| compound | system | functional | remark | initial-state Ga 1s binding-energy shift (relative to its element's mean in the defect-free film) [eV] | initial-state Ga 1s binding-energy shift (relative to the same atom without the defect) [eV] |
|---|---|---|---|---|---|
| amorphous InGaZnO4 (cooled at 3 K/ps) | Ga atom (bonded to 4 O; 3.69 Å from the defect) at an O vacancy (charge 0; the missing O was bonded to 1 In, 1 Ga and 2 Zn; nearest metals Ga at 1.7 Å, Zn at 1.7 Å, In at 2.6 Å, Zn at 2.8 Å and Ga at 3.7 Å) | r2SCAN | not checked against measurements; a learned potential made the glass; with the core hole its sign may differ | 0.26 | 0.04 |